DFT results

- Bi2CdSe3Br2 (C2/m): r2SCAN meta-GGA ΔE$_f$ -0.61 eV per atom
- BaLa3Bi4 (Pm-3m): isotropic Eliashberg theory in r²SCAN isotropic Eliashberg T$_c$ (r2SCAN) 0.0 K
- LaPd2Al2 (P4/nmm): r2SCAN meta-GGA average volume per atom 19.7 Å³/atom
- tetragonal Ba$_2$HgZnN$_2$ (I4/mmm, #139): r2SCAN meta-GGA average volume per atom 20.6 Å³/atom